First-principles data

With r2SCAN+rVV10 with HSE06 band edges, we obtain for tetragonal Ba$_{2}$ZrO$_{4}$(001) on tetragonal MgF$_{2}$(100) a VBO (film relative to the substrate) of 4.02 eV and a CBO (film relative to the substrate) of -1.00 eV.
With r2SCAN+rVV10 with HSE06 band edges, we obtain for zinc-blende BeTe(110) on tetragonal K$_{2}$HgO$_{2}$(001) a VBO (film relative to the substrate) of -1.03 eV and a CBO (film relative to the substrate) of -1.93 eV.
Calculations on rhombohedral RhF$_{3}$(01-12) on hexagonal GaN(10-10) with r2SCAN+rVV10 with HSE06 band edges yield a VBO (film relative to the substrate) of -1.01 eV and a CBO (film relative to the substrate) of -1.00 eV.
With r2SCAN+rVV10 with HSE06 band edges, we obtain for trigonal CaMg$_{2}$Sb$_{2}$(0001) on orthorhombic BaB$_{2}$Se$_{6}$(001) a VBO (film relative to the substrate) of 1.65 eV and a CBO (film relative to the substrate) of 0.237 eV.
With r2SCAN+rVV10 with HSE06 band edges, we obtain for cubic LaAlO$_{3}$(100) on cubic ZnS(100), coincidence cell 2 a VBO (film relative to the substrate) of -1.25 eV and a CBO (film relative to the substrate) of 0.212 eV.
With r2SCAN+rVV10 with HSE06 band edges, we obtain for Pnma SrTa2O6(101) on Fm-3m PbS(111) a VBO (film relative to the substrate) of -3.12 eV and a CBO (film relative to the substrate) of 1.24 eV.
With r2SCAN+rVV10 with HSE06 band edges, we obtain for rhombohedral AlF$_{3}$(01-12) on cubic RbBr(100) a VBO (film relative to the substrate) of -5.71 eV and a CBO (film relative to the substrate) of -0.328 eV.
With r2SCAN+rVV10 with HSE06 band edges, we obtain for h-YInO$_{3}$(10-10) on cubic SrSe(100) a VBO (film relative to the substrate) of -1.65 eV and a CBO (film relative to the substrate) of -1.02 eV.